Computed values

According to SevenNet-0+D3(BJ) (machine-learned potential), monoclinic ordered InSbSe1.5Te1.5 (Cm, monoclinic) has a lowest optical phonon at the zone centre (negative if imaginary) of 20.48 cm⁻¹.